Simulation summary

- bare (0001) face of ruthenium, reaction NiCp2 → Ni(C5H5)* + C5H5* (NiCp2 = bis(cyclopentadienyl)nickel), 1.01 nm² supercell: optB88-vdW//r²SCAN+rVV10 (remark: not checked against measurements) reaction energy (from the separated reactants to the adsorbed products, with the surface annealed) -3.94 eV
- surface reaction CH2C(O)CC(CH)O_ads → CH2C(O)CCO_ads + CH_ads over Ir(211): r²SCAN+rVV10//rev-vdW-DF2 (remark: not checked against measurements) reaction energy (each species adsorbed separately) -0.07 eV
- bare (110) face of tungsten, reaction [C4H7O]* + HfI4 → I* + [C4H7O]HfI3* at a full inhibitor layer of butanal (bound by butanal → C4H7O* + ½ H2; 4.0 per nm²), 1.48 nm² supercell: rev-vdW-DF2//r²SCAN+rVV10 (remark: not checked against measurements; a product has no bond to the surface, and might desorb) reaction energy (from the separated reactants to the adsorbed products) -0.65 eV
- the reaction C6H6* + O* → cyclo[CCHCHCHCHCH]* + OH* on Mo(110): RPBE//rev-vdW-DF2 (remark: not checked against measurements) reaction energy (each species adsorbed separately) 1.34 eV
- Y2Si2O7 in the amorphous state, reaction Y-O + HF → Y-F + H-O of one molecule with one Y-O bond, at one 2.26 Å bond picked for a low transition state and for a low product, with the attacked Y bonded to 8 O, and the leaving O to 1 Si and 2 Y at angles of 98° and 141° to the bond: r²SCAN on r²SCAN+rVV10 geometries (remark: the same calculation in r2SCAN+rVV10 missed its lab check on reaction energies; a learned potential made the glass; other bonds change too; the search is unsure in glasses with a metal; the molecule falls apart with no barrier; the attacked bond doesn't fully break) reaction energy (from the free gas and the empty glass, negative if favourable) -2.14 eV
- a-SiO2 with an OH site density of 4.1 sites/nm², reaction O-H* + Hf(OtBu)4 → O-Hf(OtBu)3* + tBuOH (Hf(OtBu)4 = tetrakis(tert-butoxo)hafnium) at a full inhibitor layer of acetic acid (bound by AcOH + OH* → C2H3O2* + H2O; 3.4 per nm²), less one molecule per cell,, 1.45 nm² supercell: r²SCAN+rVV10 (remark: not checked against measurements; one patch of a glass that a learned potential made; the slab has a lower form) reaction energy (from the separated reactants to the adsorbed products) -1.43 eV
- clean AlN(10-10) surface, reaction In (adatom) + Al (top layer) → In (top layer) + Al (adatom) (an adatom's exchange into the top layer), 1.23 nm² surface cell: r²SCAN+rVV10 (remark: not checked against measurements) reaction energy 2.21 eV
- Ir(CH2CHCH2)(CO)2(ads) → Ir(CO)2(ads) + CH2CHCH2(ads) on IrSi(011) with Si termination, axes b < a < c: r²SCAN+rVV10//rev-vdW-DF2 (remark: this method puts whole depositions too far uphill) reaction energy (each species adsorbed separately) -0.94 eV